| Crystal | System | Method | d_min(Ce–Ophosphoryl) [Å] | Longest cerium–phosphoryl O bond length [Å] | Shortest Ce–O(water) distance [Å] | Longest Ce–water bond distance [Å] |
|---|---|---|---|---|---|---|
| [Ce(H2PO4)3(H2O)6](aq) | tricapped trigonal prismatic, doublet, ligand bound by 3 phosphoryl O, protonated at phosphoryl O ×6; ligand, in any protonation state: phosphate | B3LYP-D4/C-PCM with no outer waters | 2.454 | 2.501 | 2.621 | 2.757 |